Computed values

| compound | method | holes' least distance to the next band, among the states near their edge [eV] | hole mass in the lightest direction [mₑ] | hole mass in the heaviest direction [mₑ] | holes' distance to the next band at their edge [eV] | mean electron mass within the layers [mₑ] |
|---|---|---|---|---|---|---|
| rhombohedral BiI₃ | r2SCAN+D4 | 0.01 | 2.13 | 2.77 | 0.20 | 0.69 |